compound; system; functional; remark; quadrupole coupling eQVzz/h of ²⁷Al [MHz]; net spin on the atom (in its Voronoi cell) [electrons]
sapphire (Al2O3); Cu_i–Ca_Al center, charge -1, spin 1/2, about C3 symmetry, nucleus: Al with 3 O at 1.78 Å and 1 Cu at 2.14 Å, with the most spin; r2SCAN on HSE06 geometries; this charge is never the stable one; -13.3; 0.280